Computed values

Task: estimate the PBEsol on r²SCAN+rVV10 geometries result for a short-circuited TiN(111)/Hf0.5Zr0.5O2(001)/TiN(111) capacitor with a polar Pca2_1 film and Ti-terminated electrodes (8 cation planes thick, ordered alloy, rock-salt TiN strained to fit the film, abrupt single-domain model, polarization counted from cubic fluorite, with 1/2 O removed and 1/2 N added for each outermost cation at its top interface, polarized toward the top interface) (remark: not checked against measurements; the film became distorted at an interface; the reference film became distorted at an interface; includes any change in the interface's reconstruction).
Answer: energy change from the stoichiometric interface (relative to O2 and N2 at 0 K, uncorrected) 1.73 eV per O replaced